Calculated properties

Task: estimate the PBEsol at r2SCAN's lattice result for O_i in gallium nitride (charge 0, Cs symmetry, local vibrational mode: the 3rd highest of 3, in a phonon gap) (remark: its lab check passed, but had no case like this).
Answer: ν_harm 374 cm⁻¹

Q: What does r²SCAN give for an O atom (bonded to 1 In and 2 Ga; 2.80 Å from the defect) at an O vacancy (charge +2; the missing O was bonded to 1 In and 2 Ga; nearest metals Ga at 2.1 Å, Ga at 2.3 Å, Ga at 2.5 Å, In at 2.9 Å and Ga at 2.9 Å) in amorphous 1:4:1 indium-gallium-zinc oxide (remark: such values missed their lab check; a learned potential made the glass)?
A: The oxygen-17 quadrupolar coupling C_Q is 5.06 MHz and the EFG asymmetry parameter η is 0.39.